Simulation summary

We ran PET-OMat-S (machine-learned potential) on La6HfSc2 in Immm and found that its transverse speed of sound in a polycrystal is 1.558 km/s and its elastic Debye temperature is 162.8 K.